Simulation summary

Q: What does r2SCAN give for an O atom (bonded to 1 In, 1 Ga and 2 Zn; 3.47 Å from the defect) at interstitial H (charge -1; as a hydroxyl; nearest metals Ga at 2.4 Å, Ga at 2.5 Å, Zn at 2.5 Å, Ga at 2.8 Å and In at 2.8 Å) in a-InGaZnO4 obtained at a quenching rate of 3 K ps⁻¹ (remark: such values missed their lab check; a learned potential made the glass; the structure isn't a minimum in HSE06; metals trap two of the electrons, and in HSE06 such forms are almost never as stable as charge +1; includes a lasting rearrangement of the glass)?
A: The quadrupole coupling C_Q of ¹⁷O is 3.24 MHz and the field-gradient asymmetry η is 0.40.